DFT results

crystal & case & functional & remark & Li magnetic moment (Hirshfeld) [μB] & net magnetic moment (spin) [μB] \\
\hline
Li adatom on suspended graphene with a double vacancy in which 4 of the edge carbons are substituted by O & at its adsorption site & r2SCAN+rVV10 & the spin state depends on the k-mesh & 0.00 & 0 \\